An In atom (with a share of the trapped electrons; neighbours O at 2.14, 2.16 and 2.18 Å; nearest metal Zn at 2.54 Å; 2.04 Å from the defect) at an O vacancy holding one H (charge -1; as H on metal; the missing O was bonded to 2 In, 1 Ga and 1 Zn; nearest metals Zn at 1.6 Å, In at 2.0 Å, In at 2.7 Å, Ga at 3.3 Å and Zn at 3.4 Å) in amorphous InGaZnO4 with a low mass density of 5.53 g cm⁻³ was studied in LAK on r²SCAN geometries (remark: such values missed their lab check, which had only other elements; a learned potential made the glass; metals trap two of the electrons, and in HSE06 such forms are almost never as stable as charge +1; includes a lasting rearrangement of the glass), where its ¹¹⁵In NQCC (C_Q) equals -483 MHz and its electric-field-gradient (EFG) asymmetry η equals 0.15.

O_i in a-In-Ga-Zn-O (In:Ga:Zn = 3:2:1) (at a site where it rests at charge 0 as a peroxide ion, with O bonded to In at 2.35 Å, In at 2.38 Å, In at 2.44 Å, and O bonded to In at 2.13 Å, In at 2.17 Å, In at 2.43 Å, Fermi level at the conduction band minimum, against ½O2) was studied in r2SCAN meta-GGA (remark: a learned potential made the glass; not checked against measurements, and a related check on crystals missed; one site in one model), where its defect formation energy, q = 0 equals 0.94 eV and its defect formation energy, q = -2 equals -0.69 eV.